monoclinic Pd5Ag3 (Cm, monoclinic) | EAM (force field) | atomic volume: 15.5 Å^3/atom
Hf4SnS7Se3 (P3m1), +0.8% uniaxial strain along [11-20] | HSE06+D3 | atomic volume: 23.9 Å^3/atom
trigonal Sn3SeTe2 (P-3m1, trigonal) | r2SCAN | atomic volume: 30.5 Å^3/atom
trigonal ordered In0.5Ga0.5As (P3m1, trigonal) | PBEsol | atomic volume: 25.5 Å^3/atom
tetragonal Pd2NpSi2 (I4/mmm, tetragonal) | PBEsol (remark: not the ground state) | atomic volume: 16.5 Å^3/atom
cubic AlAgPtSc (F-43m, cubic) | r²SCAN+D3(BJ)-ATM | atomic volume: 16.5 Å^3/atom
tetragonal RuNiSrGe2 (I-4m2, tetragonal), -1.6% biaxial strain in the (100) plane | r²SCAN-L | atomic volume: 18.3 Å^3/atom
cubic ZrCu (Pm-3m, cubic), +4.5% uniaxial strain along [111] | MACE-MPA-0 (machine-learned potential) | atomic volume: 17.8 Å^3/atom
Zr2TiRh3 (Immm), +1.5% uniaxial strain along [001] | PBEsol | atomic volume: 16.8 Å^3/atom
tetragonal Al5Ni2RhCo2 (P4mm, tetragonal) | r2SCAN (remark: doubtful) | atomic volume: 12.0 Å^3/atom
monoclinic Al2Ga2NSb3 (Cm, monoclinic) | HSE12s | atomic volume: 23.0 Å^3/atom
orthorhombic NbTi3CN3 (Amm2, orthorhombic) | PBEsol | atomic volume: 9.8 Å^3/atom
orthorhombic VWTa2S8 (Imm2, orthorhombic), at 1 GPa | LDA | atomic volume: 17.0 Å^3/atom
hexagonal Ga3PdNi2Mg3 (P-6, hexagonal), +2% uniaxial strain along [11-20] | PET-OMat-S (machine-learned potential) | atomic volume: 15.6 Å^3/atom
gamma-Nb4N3, -1.5% uniaxial strain along [110] | PBEsol | atomic volume: 11.6 Å^3/atom
ZnWN2 (P63mc), at 10 GPa | mBEEF | atomic volume: 10.2 Å^3/atom